Calculated properties

optB88-vdW//rev-vdW-DF2 predicts that the surface reaction Ru(C₂H₅)(ads) + O(ads) → Ru(C₂H₄)(ads) + OH(ads) on Ru(101̄5) (remark: the same calculation in rev-vdW-DF2 missed its lab check) has an activation barrier with respect to the separately adsorbed reactants of 1.23 eV.

harmonic transition-state theory on r2SCAN+rVV10//rev-vdW-DF2 gives the dissociation of adsorbed Al(N(CH₃)₂)3 into adsorbed Al(N(CH₃)₂)2 and N(CH₃)₂ on Al/Sc-terminated Al₃Sc(111) (remark: the same calculation in rev-vdW-DF2 missed its lab check on barriers) a log10 of the rate constant of the forward reaction in s⁻¹ at 200 °C of 7.6, a log10 of the rate constant of the forward reaction in s⁻¹ at 300 °C of 8.5, a log10 of the rate constant of the forward reaction in s⁻¹ at 400 °C of 9.1, a log10 of the reverse rate constant in s⁻¹ at 300 °C, per site at unit coverages of 7.8 and a reactive sticking coefficient at 300 °C (log10) of 0.0.

r2SCAN on HSE06 geometries predicts that the gold-boron pair (Au_Si–B_Si) in Si (charge +1, spin 1/2, about C3v symmetry, nucleus: Si with 1 B at 2.06 Å and 3 Si at 2.38 to 2.39 Å, 2.06 Å from the atom with the most spin, mean of 3 alike) (remark: sensitive to the k-mesh; rough, as it's sensitive to the k-mesh; the isotropic part lacks core polarization) has a Fermi-contact hyperfine coupling a for silicon-29 of 11.0 MHz and a b(²⁹Si) (A∥ = a + 2b) of -0.81 MHz.

r2SCAN on r2SCAN+rVV10 geometries gives a surface O atom (bonded to 3 Hf, and to Hf of the adsorbate; 1.3 Å below the adsorbate-free surface's top heavy atom) beside intact adsorbed HfF4 on hydroxylated monoclinic HfO₂ (1̄11) facet with 2.3 terminal OH and 2.3 μ-OH groups per nm² (coverage 0.76 per nm²) an atoms-in-molecules (AIM) charge on O in the ground state of -1.36 e and a final-state partial charge on O from Bader analysis, including the charge of the core hole of -0.82 e.

transition-state theory on HSE06-D3(BJ)//r2SCAN+rVV10 gives the reaction O-H* + Hf(MeCp)2Me2 → O-Hf(MeCp)2Me* + CH4 (Hf(MeCp)2Me2 = dimethylbis(methylcyclopentadienyl)hafnium) on a-Ta₂O₅ with an OH site density of 4.7 sites/nm² (1.27 nm² cell, gas at 10 Pa) (remark: r2SCAN+rVV10 missed its lab check on sticking probabilities; one patch of a glass that a learned potential made; the saddle covers only part of the step; the slab has a lower form) a log10 of the site-normalized net reaction rate in s⁻¹ at 150 °C, with competing channels neglected of 4.1, a log10 of the site-normalized net reaction rate in s⁻¹ at 250 °C, with competing channels neglected of 4.1, a log10 of the site-normalized net reaction rate in s⁻¹ at 350 °C, with competing channels neglected of 4.0 and a log10 of the site-normalized net reaction rate in s⁻¹ at 450 °C, with competing channels neglected of 4.0.

B2GP-PLYP-D3(BJ)//ωB97X-D3(BJ) predicts that gaseous GaF3(C2H4) (name: (ethylene)trifluorogallium) (remark: not checked against measurements) has an IE_v of 12.41 eV, an adiabatic ionization energy (cation is a weakly bound complex of fragments) of 10.51 eV, an adiabatic electron affinity (anion optimises to a rearranged structure) of 1.82 eV and an E(neutral) − E(anion) at the rearranged anion geometry of 3.22 eV.

ωB97M-V//ωB97X-D3(BJ) gives the gas-phase dissociation WF5(OSiMe3) → WF5 + OSiMe3 (remark: not checked against measurements) a bond strength (BDE, 0 K) of 4.55 eV.

r2SCAN+rVV10 gives a surface O atom (bonded to 3 Mo, and to Ta of the adsorbate; 0.3 Å above the adsorbate-free surface's top heavy atom) beside intact adsorbed TaCl5 on Mo(110) with half a monolayer of O adsorbed at three-fold hollows in a (2×1) pattern (coverage 0.89 per nm²) (remark: at best metastable, as a reacted form is lower) a shortest O–Mo bond length of 2.13 Å, a maximum O–Mo bond length of 2.25 Å and an O(surface)-Ta(adsorbate) bond distance of 1.96 Å.

ωB97M-V//ωB97X-D3(BJ) predicts that gaseous MoCl5(NHtBu) (name: (tert-butylamido)pentachloromolybdenum) (remark: the neutral has a lower form) has an energy change of the anion on relaxation from the neutral geometry (anion consists of weakly bound fragments) of -1.04 eV.

r2SCAN on r2SCAN+rVV10 geometries predicts that a surface Ti atom (bonded to 5 O, and to O of the adsorbate; 1.2 Å below the adsorbate-free surface's top heavy atom) beside the adsorbed product of the step MoO2Cl2 → MoO2Cl* + Cl* on clean rutile TiO₂(110) surface (coverage 0.87 per nm²) (remark: the product may have lower forms) has an atoms-in-molecules (AIM) charge on Ti in the ground state of 2.33 e and a final-state partial charge on Ti from Bader analysis, including the charge of the core hole of 2.11 e.

LAK on r2SCAN geometries gives an O atom (bonded to 1 In and 3 Zn; 2.57 Å from the defect) at an O vacancy (charge 0; the missing O was bonded to 2 In and 1 Zn; nearest metals Zn at 1.7 Å, In at 1.9 Å, In at 2.4 Å, Zn at 2.9 Å and Zn at 3.1 Å) in non-crystalline InGaZnO₄ formed by cooling at 270 kelvin per picosecond (remark: such values missed their lab check; a learned potential made the glass) an electric quadrupole coupling constant C_Q of the O-17 nucleus of -2.42 MHz.

r2SCAN ΔSCF on r2SCAN+rVV10 geometries predicts that a surface O atom (bonded to Si, and to Hf of the adsorbate; 0.3 Å below the adsorbate-free surface's top heavy atom) beside the adsorbed product of the step O-Hf(C5H5)(NMe2)2* + H2S → O-Hf(C5H5)(NMe2)(SH)* + HNMe2 (earlier: HfCp(NMe2)3 binds at O-H and loses NMe2 as HNMe2) on silanol-terminated SiO₂ (α-cristobalite, (101) face) with 4.9 single ≡Si–OH sites per nm² (coverage 0.61 per nm²) (remark: its lab check passed, but had no case like this; the product may have lower forms) has an O 1s core-electron binding energy (CEBE) from the adsorbate-free substrate's vacuum level on a scale anchored to one measured line of 536.70 eV, a XPS chemical shift of O 1s from the substrate component of -1.27 eV, an initial-state O 1s chemical shift referenced to the substrate signal of -0.52 eV and a final-state (screening) contribution to the O 1s binding energy shift from the substrate line of -0.75 eV.